{"formula": "Au4ZrS4", "sg": "I-42m", "xc": "HSE12s", "average volume per atom [Å3/atom]": 23}
{"formula": "Rb2ICl", "sg": "Amm2", "xc": "HSE", "average nearest-neighbor distance around Cl (CN = 6) [Å]": 3.444}